Computed values

| crystal | space group | case | theory | result |
|---|---|---|---|---|
| Zn11InTe8Se4 | P1 | - | r2SCAN+rVV10 | net magnetization 0.0 μ_B/atom |
| InO(NO3) | P-1 | - | HSE06 hybrid DFT | calculated energy band gap 3.8 eV |
| NiTiTe2 | P3m1 | - | r2SCAN meta-GGA | volume per atom 25 A^3/atom |
| Sr6BeTh6F30 | R-3 | (02-21) surface | r2SCAN+rVV10 | surface energy 0.7 J/m2 |
| Mg3MoN4 | Pmn21 | - | r2SCAN meta-GGA | density 3.66 g/cm³; formation energy ΔE_cp relative to the most competing phases -79 meV atom⁻¹; E_coh per atom 4.74 eV per atom |
| Pd3PbSn5 | P4/nmm | (103) surface | r2SCAN meta-GGA | work function 4.2 eV |
| GaTeI | Pnma | - | r2SCAN+D4 | G-modulus 10 GPa; Young's modulus (Y) 26 GPa |
| BaMo3N6 (11-21) | P-62m | - | r2SCAN meta-GGA | surface energy 0.3 J/m2 |